Computed values

## yttrium scandium aluminum nitride Y2ScAlN4 in R3m, No. 160, R3m ordering, 20% unlike pairs
DFT-PBEsol results
V/N: 12.0 Å³/atom